* SrBaO4 in Cmmm, +1% biaxial strain in the (100) plane, other dimensions held: r2SCAN meta-GGA mean distance to the nearest neighbour 1.883 Å, shortest distance from Sr to its first shell of neighbours 2.668 Å, longest distance from Sr to its first shell of neighbours 2.739 Å
* PtRhWV in Pmmm, +3% shear strain between [100] and [001]: r2SCAN meta-GGA mean distance to the nearest neighbour 2.685 Å, shortest distance from Pt to its first shell of neighbours 2.685 Å, longest distance from Pt to its first shell of neighbours 2.767 Å
* AlPd in P2_13, +1.5% shear strain between [110] and [001]: r2SCAN meta-GGA mean distance to the nearest neighbour 2.556 Å, shortest distance from Pd to its first shell of neighbours 2.542 Å, longest distance from Pd to its first shell of neighbours 3.019 Å
* HfTiN2S in I4mm, +1% biaxial strain in the (001) plane, other dimensions held: HSE06 hybrid DFT mean distance to the nearest neighbour 2.099 Å, shortest distance from Ti to its first shell of neighbours 2.052 Å, longest distance from Ti to its first shell of neighbours 2.233 Å
* epsilon1-Cu3Ge, +1.5% biaxial strain in the (001) plane, other dimensions held: r2SCAN meta-GGA mean distance to the nearest neighbour 2.586 Å, shortest distance from Ge to its first shell of neighbours 2.576 Å, longest distance from Ge to its first shell of neighbours 2.678 Å
* Sn2NbZrSb2 in P4mm, on the lattice of ZrNbGe2Sb2: r2SCAN meta-GGA mean distance to the nearest neighbour 2.812 Å, mean distance from the Sn site to its 8 nearest neighbours 2.795 Å
* Co4FeGe3 in P4/mmm: DFT (PBEsol) mean distance to the nearest neighbour 2.467 Å, lattice constant a 2.889 Å, lattice constant c 11.21 Å, mean distance from the Ge site to its first shell of neighbours 2.609 Å
* ZnTe in F-43m, +4.5% shear strain between [001] and [110]: r2SCAN meta-GGA mean distance to the nearest neighbour 2.628 Å, shortest distance from Zn to its first shell of neighbours 2.628 Å, longest distance from Zn to its first shell of neighbours 2.667 Å